Cs8TaNbAs2S6 (space group P1) | HSE06+D3 | calculated bandgap energy 2.57 eV
CuSc5Hf2Ta8O32 (space group P2, no. 3) | HSE06 | net magnetic moment μ 0.00 μB per atom